Compound  Symmetry  Functional  Remark  Volume [Å³/atom]
CoCuCrS$_{4}$  P222  r²SCAN+rVV10  doubtful  20
Pd$_{4}$GeSi  P4mm  r²SCAN+rVV10  -  15